r2SCAN+rVV10 gives orthorhombic AuSb (space group Cmcm) an Im ε$_{inter}$ at ħω = 3 eV of 12 and an Im ε$_{inter}$ at ħω = 5 eV of 5.7.
r²SCAN predicts that cubic Cu$_{3}$ZrSe$_{4}$ (space group P$\bar{4}$3m) has an Im ε$_{inter}$ at ħω = 0.5 eV of 12, an Im ε$_{inter}$ at ħω = 0.75 eV of 4.0, an Im ε$_{inter}$ at ħω = 1 eV of 2.6, an Im ε$_{inter}$ at ħω = 1.25 eV of 2.6, an Im ε$_{inter}$ at ħω = 1.5 eV of 1.3 and an Im ε$_{inter}$ at ħω = 2 eV of 1.4.
r²SCAN predicts that hexagonal PdZn$_{2}$In (space group P6$_{3}$/mmc) has an Im ε$_{inter}$ at ħω = 0.5 eV of 21, an Im ε$_{inter}$ at ħω = 0.75 eV of 11, an Im ε$_{inter}$ at ħω = 1 eV of 9.1, an Im ε$_{inter}$ at ħω = 1.25 eV of 17, an Im ε$_{inter}$ at ħω = 1.5 eV of 17 and an Im ε$_{inter}$ at ħω = 2 eV of 28.
r²SCAN predicts that orthorhombic HfTiB$_{3}$ (space group Cmcm) has an Im ε$_{inter}$ at ħω = 0.5 eV of 33, an Im ε$_{inter}$ at ħω = 0.75 eV of 21, an Im ε$_{inter}$ at ħω = 1 eV of 26, an Im ε$_{inter}$ at ħω = 1.25 eV of 25, an Im ε$_{inter}$ at ħω = 1.5 eV of 21 and an Im ε$_{inter}$ at ħω = 2 eV of 21.
r²SCAN predicts that orthorhombic La$_{2}$GaSi$_{2}$ (space group Immm) has an Im ε$_{inter}$ at ħω = 3 eV of 15 and an Im ε$_{inter}$ at ħω = 5 eV of 9.2.
r²SCAN predicts that rhombohedral SrCuAu$_{4}$Zn$_{2}$ (space group R$\bar{3}$m) has an Im ε$_{inter}$ at ħω = 3 eV of 5.3 and an Im ε$_{inter}$ at ħω = 5 eV of 3.5.
r2SCAN+rVV10 gives monoclinic MoBi$_{2}$S (space group C2/m) an Im ε$_{inter}$ at ħω = 0.5 eV of 22, an Im ε$_{inter}$ at ħω = 0.75 eV of 24, an Im ε$_{inter}$ at ħω = 1 eV of 15, an Im ε$_{inter}$ at ħω = 1.25 eV of 14, an Im ε$_{inter}$ at ħω = 1.5 eV of 21 and an Im ε$_{inter}$ at ħω = 2 eV of 25.
r²SCAN predicts that trigonal Zr$_{3}$NbSn$_{2}$C$_{2}$ (space group P3m1) has an Im ε$_{inter}$ at ħω = 3 eV of 16 and an Im ε$_{inter}$ at ħω = 5 eV of 12.
r²SCAN predicts that monoclinic Ba$_{2}$Ca$_{2}$Ni$_{3}$C$_{5}$ (space group C2/m) has an Im ε$_{inter}$ at ħω = 3 eV of 6.6 and an Im ε$_{inter}$ at ħω = 5 eV of 3.8.
r²SCAN predicts that orthorhombic MgHfPt (space group Pnma) has an Im ε$_{inter}$ at ħω = 3 eV of 12 and an Im ε$_{inter}$ at ħω = 5 eV of 7.8.
r²SCAN gives monoclinic Y$_{2}$Ta$_{2}$C$_{3}$ (space group C2/m) an Im ε$_{inter}$ at ħω = 3 eV of 8.2 and an Im ε$_{inter}$ at ħω = 5 eV of 7.0.
r²SCAN gives monoclinic CaNiSn (space group C2/m) an Im ε$_{inter}$ at ħω = 0.5 eV of 46, an Im ε$_{inter}$ at ħω = 0.75 eV of 34, an Im ε$_{inter}$ at ħω = 1 eV of 28, an Im ε$_{inter}$ at ħω = 1.25 eV of 23, an Im ε$_{inter}$ at ħω = 1.5 eV of 18 and an Im ε$_{inter}$ at ħω = 2 eV of 12.
r²SCAN predicts that cubic ScZrRu$_{2}$ (space group Fm$\bar{3}$m) has an Im ε$_{inter}$ at ħω = 0.5 eV of 34, an Im ε$_{inter}$ at ħω = 0.75 eV of 25, an Im ε$_{inter}$ at ħω = 1 eV of 8.4, an Im ε$_{inter}$ at ħω = 1.25 eV of 8.1, an Im ε$_{inter}$ at ħω = 1.5 eV of 21 and an Im ε$_{inter}$ at ħω = 2 eV of 19.
r²SCAN gives orthorhombic Y$_{2}$PdPtGa$_{4}$ (space group Amm2) an Im ε$_{inter}$ at ħω = 0.5 eV of 32, an Im ε$_{inter}$ at ħω = 0.75 eV of 27, an Im ε$_{inter}$ at ħω = 1 eV of 22, an Im ε$_{inter}$ at ħω = 1.25 eV of 24, an Im ε$_{inter}$ at ħω = 1.5 eV of 27 and an Im ε$_{inter}$ at ħω = 2 eV of 19.
r²SCAN gives orthorhombic La$_{3}$Cu$_{3}$In (space group Cmcm) an Im ε$_{inter}$ at ħω = 0.5 eV of 84, an Im ε$_{inter}$ at ħω = 0.75 eV of 56, an Im ε$_{inter}$ at ħω = 1 eV of 47, an Im ε$_{inter}$ at ħω = 1.25 eV of 36, an Im ε$_{inter}$ at ħω = 1.5 eV of 27 and an Im ε$_{inter}$ at ħω = 2 eV of 17.
r²SCAN gives CsCl-type LiPb an Im ε$_{inter}$ at ħω = 3 eV of 0.35 and an Im ε$_{inter}$ at ħω = 5 eV of 6.7.
r²SCAN gives orthorhombic CaPd$_{5}$Si$_{2}$ (space group Immm) an Im ε$_{inter}$ at ħω = 0.5 eV of 46, an Im ε$_{inter}$ at ħω = 0.75 eV of 46, an Im ε$_{inter}$ at ħω = 1 eV of 37, an Im ε$_{inter}$ at ħω = 1.25 eV of 28, an Im ε$_{inter}$ at ħω = 1.5 eV of 26 and an Im ε$_{inter}$ at ħω = 2 eV of 16.
r²SCAN predicts that YNi2P2 (space group I4/mmm) has an Im ε$_{inter}$ at ħω = 0.5 eV of 15, an Im ε$_{inter}$ at ħω = 0.75 eV of 27, an Im ε$_{inter}$ at ħω = 1 eV of 33, an Im ε$_{inter}$ at ħω = 1.25 eV of 30, an Im ε$_{inter}$ at ħω = 1.5 eV of 18 and an Im ε$_{inter}$ at ħω = 2 eV of 13.
r²SCAN predicts that tetragonal Ti$_{4}$NbSiSb$_{2}$ (space group I4/mcm) has an Im ε$_{inter}$ at ħω = 0.5 eV of 68, an Im ε$_{inter}$ at ħω = 0.75 eV of 56, an Im ε$_{inter}$ at ħω = 1 eV of 37, an Im ε$_{inter}$ at ħω = 1.25 eV of 28, an Im ε$_{inter}$ at ħω = 1.5 eV of 23 and an Im ε$_{inter}$ at ħω = 2 eV of 15.
r²SCAN predicts that orthorhombic Y$_{3}$Rh$_{4}$In$_{4}$ (space group Immm) has an Im ε$_{inter}$ at ħω = 0.5 eV of 96, an Im ε$_{inter}$ at ħω = 0.75 eV of 64, an Im ε$_{inter}$ at ħω = 1 eV of 45, an Im ε$_{inter}$ at ħω = 1.25 eV of 31, an Im ε$_{inter}$ at ħω = 1.5 eV of 24 and an Im ε$_{inter}$ at ħω = 2 eV of 21.
r²SCAN gives Sc3RhPt2Ga3 (space group P-62m) an Im ε$_{inter}$ at ħω = 0.5 eV of 51, an Im ε$_{inter}$ at ħω = 0.75 eV of 42, an Im ε$_{inter}$ at ħω = 1 eV of 26, an Im ε$_{inter}$ at ħω = 1.25 eV of 27, an Im ε$_{inter}$ at ħω = 1.5 eV of 19 and an Im ε$_{inter}$ at ħω = 2 eV of 18.
r²SCAN gives orthorhombic ZrTa$_{2}$Ru$_{2}$ (space group Cmcm) an Im ε$_{inter}$ at ħω = 0.5 eV of 86, an Im ε$_{inter}$ at ħω = 0.75 eV of 52, an Im ε$_{inter}$ at ħω = 1 eV of 38, an Im ε$_{inter}$ at ħω = 1.25 eV of 32, an Im ε$_{inter}$ at ħω = 1.5 eV of 26 and an Im ε$_{inter}$ at ħω = 2 eV of 27.
r²SCAN predicts that PdSn4 (space group Ccce) has an Im ε$_{inter}$ at ħω = 0.5 eV of 125, an Im ε$_{inter}$ at ħω = 0.75 eV of 87, an Im ε$_{inter}$ at ħω = 1 eV of 57, an Im ε$_{inter}$ at ħω = 1.25 eV of 53, an Im ε$_{inter}$ at ħω = 1.5 eV of 49 and an Im ε$_{inter}$ at ħω = 2 eV of 36.
r²SCAN gives hexagonal HfTiInC (space group P6$_{3}$mc) an Im ε$_{inter}$ at ħω = 3 eV of 12 and an Im ε$_{inter}$ at ħω = 5 eV of 12.
r²SCAN gives tetragonal ZrCu$_{6}$Si$_{2}$ (space group P4/mmm) an Im ε$_{inter}$ at ħω = 0.5 eV of 89, an Im ε$_{inter}$ at ħω = 0.75 eV of 56, an Im ε$_{inter}$ at ħω = 1 eV of 37, an Im ε$_{inter}$ at ħω = 1.25 eV of 29, an Im ε$_{inter}$ at ħω = 1.5 eV of 20 and an Im ε$_{inter}$ at ħω = 2 eV of 11.
r²SCAN predicts that cubic ThTl$_{3}$ (space group Pm$\bar{3}$m) has an Im ε$_{inter}$ at ħω = 3 eV of 10 and an Im ε$_{inter}$ at ħω = 5 eV of 7.6.
r²SCAN gives YHfN2 (space group R-3m) an Im ε$_{inter}$ at ħω = 3 eV of 0.71 and an Im ε$_{inter}$ at ħω = 5 eV of 4.3.
r²SCAN predicts that tetragonal Ni$_{2}$AuZn$_{4}$ (space group I4/mmm) has an Im ε$_{inter}$ at ħω = 0.5 eV of 70, an Im ε$_{inter}$ at ħω = 0.75 eV of 42, an Im ε$_{inter}$ at ħω = 1 eV of 36, an Im ε$_{inter}$ at ħω = 1.25 eV of 20, an Im ε$_{inter}$ at ħω = 1.5 eV of 18 and an Im ε$_{inter}$ at ħω = 2 eV of 14.
r²SCAN predicts that orthorhombic La$_{2}$Au$_{5}$Si$_{3}$ (space group Ibam) has an Im ε$_{inter}$ at ħω = 3 eV of 10 and an Im ε$_{inter}$ at ħω = 5 eV of 7.7.
r2SCAN+rVV10 gives orthorhombic Mg$_{7}$Bi$_{3}$N$_{2}$ (space group Cmmm) an Im ε$_{inter}$ at ħω = 3 eV of 12 and an Im ε$_{inter}$ at ħω = 5 eV of 8.9.
r²SCAN predicts that rhombohedral Ba$_{3}$Mg$_{2}$Ag$_{7}$ (space group R$\bar{3}$m) has an Im ε$_{inter}$ at ħω = 0.5 eV of 77, an Im ε$_{inter}$ at ħω = 0.75 eV of 62, an Im ε$_{inter}$ at ħω = 1 eV of 45, an Im ε$_{inter}$ at ħω = 1.25 eV of 35, an Im ε$_{inter}$ at ħω = 1.5 eV of 24 and an Im ε$_{inter}$ at ħω = 2 eV of 12.
r²SCAN gives orthorhombic Ca$_{2}$YPt$_{3}$ (space group Cmmm) an Im ε$_{inter}$ at ħω = 3 eV of 5.6 and an Im ε$_{inter}$ at ħω = 5 eV of 6.1.